DFT results

| Crystal | Space group | Functional | Plasma frequency [eV] | r.m.s. Fermi speed [×10⁵ m/s] | Product of electrical resistivity ρ and carrier mean free path λ [×10⁻¹⁶ Ω m²] | ħω_p,min [eV] | ħω_p (max) [eV] | Resistivity–mean free path product along the best axis [×10⁻¹⁶ Ω m²] |
|---|---|---|---|---|---|---|---|---|
| Au1 La1 Pd1 Sn2 | P21/m | r²SCAN | 4.16 | 5.95 | 17.7 | 3.54 | 4.58 | 14.7 |